PbSi$_{4}$C (space group Imm2) by LDA+SOC => density of states within about 0.2 eV of the Fermi level 0.291 states/eV per atom